Simulation summary

At the DFT-r2SCAN level, Sr9As4S15 in R3m shows a powder SHG coefficient of 13.8 pm/V, a d_max for E(2ω) ∥ E(ω) of 28.7 pm/V and a Miller's delta of 0.201 pm/V. At the DFT-r2SCAN level, SrAl2(PO4)2F2 in P212121 shows a powder SHG coefficient of 0.04 pm/V, a d_max for E(2ω) ∥ E(ω) of 0.06 pm/V and a Miller's delta of 0.011 pm/V. According to DFT-r2SCAN, ferroelectric tin thiohypodiphosphate has a powder SHG coefficient of 13.2 pm/V, a d_max for E(2ω) ∥ E(ω) of 21.7 pm/V and a Miller's delta of 0.079 pm/V. At the DFT-r2SCAN level, Cd4OS3 in Pmn21 shows a powder SHG coefficient of 0.44 pm/V, a d_max for E(2ω) ∥ E(ω) of 0.99 pm/V and a Miller's delta of 0.005 pm/V. At the DFT-r2SCAN level, YAgSe2 in P-421m shows a powder SHG coefficient of 2.92 pm/V, a d_max for E(2ω) ∥ E(ω) of 3.99 pm/V and a Miller's delta of 0.009 pm/V. At the DFT-r2SCAN level, Cd2GeSiP4 in I-4 shows a powder SHG coefficient of 84.6 pm/V, a d_max for E(2ω) ∥ E(ω) of 116 pm/V and a Miller's delta of 0.108 pm/V. According to DFT-r2SCAN, BaAu2SnSe3S in P1 has a powder SHG coefficient of 20.9 pm/V, a d_max for E(2ω) ∥ E(ω) of 41.3 pm/V and a Miller's delta of 0.090 pm/V. At the DFT-r2SCAN level, hafnium nickel tin half-Heusler shows a powder SHG coefficient of 117 pm/V, a d_max for E(2ω) ∥ E(ω) of 160 pm/V, a RI of 4.294 and a Miller's delta of 0.022 pm/V. According to DFT-r2SCAN, Ca5Ga6O14 in Cmc21 has a powder SHG coefficient of 0.05 pm/V, a d_max for E(2ω) ∥ E(ω) of 0.07 pm/V and a Miller's delta of 0.005 pm/V. At the DFT-r2SCAN level, Ba3Ti3O6(BO3)2 in P-62m shows a powder SHG coefficient of 1.46 pm/V, a d_max for E(2ω) ∥ E(ω) of 2.12 pm/V and a Miller's delta of 0.032 pm/V. At the DFT-r2SCAN level, alpha-quartz germanium dioxide shows a powder SHG coefficient of 1.12 pm/V, a d_max for E(2ω) ∥ E(ω) of 1.63 pm/V and a Miller's delta of 0.152 pm/V. According to DFT-r2SCAN, Sr2MgBi2 in Cmc21 has a powder SHG coefficient of 18.7 pm/V, a d_max for E(2ω) ∥ E(ω) of 31.6 pm/V and a Miller's delta of 0.026 pm/V. At the DFT-r2SCAN level, CTGS (CTGS) shows a powder SHG coefficient of 0.61 pm/V, a d_max for E(2ω) ∥ E(ω) of 0.89 pm/V and a Miller's delta of 0.052 pm/V. At the DFT-r2SCAN level, MgInAlSe4 in I-4 shows a powder SHG coefficient of 15.3 pm/V, a d_max for E(2ω) ∥ E(ω) of 20.9 pm/V and a Miller's delta of 0.180 pm/V. At the DFT-r2SCAN level, WMo2Se6 in P3m1 shows a powder SHG coefficient of 4.22 pm/V, a d_max for E(2ω) ∥ E(ω) of 6.17 pm/V and a Miller's delta of 0.003 pm/V. At the DFT-r2SCAN level, pirquitasite (silver zinc tin sulfide) in I-4 shows a powder SHG coefficient of 22.9 pm/V, a d_max for E(2ω) ∥ E(ω) of 31.3 pm/V and a Miller's delta of 0.120 pm/V.